Simulation summary

When Al5Cu3NiCo (No. 8) is calculated with r²SCAN, the average of the 11 shortest interatomic distances from the Co site is 2.519 Å.